Computed values

According to r2SCAN+rVV10, NbSeBr in No. 11 has a volume of 23.6 Å³ per atom.

According to r2SCAN+rVV10, Sc(OH)2Br in Pnma has a net magnetic moment of 0.00 μB per atom.

At the r2SCAN+rVV10 level, BaNiF6 in No. 166 shows a theoretical band gap of 2.18 eV.

According to r2SCAN, TaON in No. 11 has a density of 10.82 g/cm³ and an energy above competing phases of 75 meV/atom.